Simulation summary

gas-phase reaction Rh(acac)(C2H4)2 → Rh(C2H4)2 + acac, acac: acetylacetonato / ωB97M(2)//PBE0-D3(BJ) (remark: not checked against measurements) / bond dissociation enthalpy, ΔH_298 390.9 kJ mol⁻¹